transition-state theory on optB88-vdW//r²SCAN+rVV10 gives the reaction Mo(CO)6 → Mo(CO)5* + CO* at a full inhibitor layer of trimethoxy(propyl)silane (bound by Si(nPr)(OMe)3 → SiC5H13O2* + CH2O* + ½ H2; 2.0 per nm²) on bare tungsten(110) (lateral cell area 1.48 nm², under 10 Pa of gas) (remark: not checked against measurements; a higher saddle may lie on the way; the inhibitors move aside, over an unknown barrier; with estimated vibrations) a log₁₀ of the forward reaction rate per surface site (s⁻¹) at 250 °C, back reaction ignored of 4.2.